Compound, Theory, Remark, Theoretical insulator band gap [eV]
Nd0.7Al0.3O1.09N0.27 deposited on InGaSb2, dielectric-dependent PBE0, a learned potential made the glass; this method failed its lab check; 4f levels left out, 3.964
Ba0.7Ta0.3O1.45 deposited on 4H-SiC, dielectric-dependent PBE0, a learned potential made the glass, 5.111
amorphous Dy0.9Hf0.1O1.55 on GaP, dielectric-dependent PBE0, a learned potential made the glass; this method failed its lab check; 4f levels left out, 5.530
Ca0.6Si0.4O1.2N0.13 deposited on 4H-SiC, dielectric-dependent PBE0, a learned potential made the glass, 6.010
amorphous Si0.6Mg0.4O0.97N0.42 on GaN, dielectric-dependent PBE0, a learned potential made the glass, 6.201
Ge0.8Ba0.2O1.8 deposited on GaN, dielectric-dependent PBE0, a learned potential made the glass, 6.014
Ta0.6Dy0.4O2.1 deposited on GaN, dielectric-dependent PBE0, a learned potential made the glass; 4f levels left out, 5.955
amorphous Pr0.8Al0.2O1.5 on 4H-SiC, dielectric-dependent PBE0, a learned potential made the glass; 4f levels left out, 5.249
La0.9B0.1O1.5 deposited on 4H-SiC, dielectric-dependent PBE0, a learned potential made the glass, 5.140
AlSmO3 deposited on GaN, dielectric-dependent PBE0, a learned potential made the glass; 4f levels left out, 6.228
Hf0.7Nb0.3O2.15 deposited on WS2 monolayer, dielectric-dependent PBE0, a learned potential made the glass; this method failed its lab check, 5.572
SiO0.8N0.8 deposited on GaN, dielectric-dependent PBE0, a learned potential made the glass, 6.428
Mg0.8Si0.2O1.2 deposited on GaN, dielectric-dependent PBE0, a learned potential made the glass, 6.613
amorphous Sc1O1.09N0.27 on SiGe, dielectric-dependent PBE0, a learned potential made the glass; this method failed its lab check, 4.259
amorphous HfO2 on SiGe, dielectric-dependent PBE0, a learned potential made the glass; this method failed its lab check, 6.233
AlO1.29N0.14 deposited on WSe2 monolayer, dielectric-dependent PBE0, a learned potential made the glass; this method failed its lab check, 6.479